Task: estimate the HSE06+D3(BJ) result for InBi4Se7 in P-3m1 (+2% biaxial strain in the (0001) plane, other dimensions held) (remark: doubtful: the average over energy may be far from the value at the Fermi level itself, and can even change the other way).
Answer: density of states within about 0.4 eV of the Fermi level 0.232 states/eV per atom

Task: estimate the SOGGA result for CsCoS2 in No. 71 (-1.5% biaxial strain in the (100) plane).
Answer: magnetic moment 0.22 μB per atom

Q: What does r²SCAN+D3(BJ) give for CsHg2InTe4 in No. 23?
A: The calculated band gap is 1.72 eV.

Task: estimate the PBEsol result for MgHg2ZnTe4 in No. 160.
Answer: volume 25.8 Å³ per atom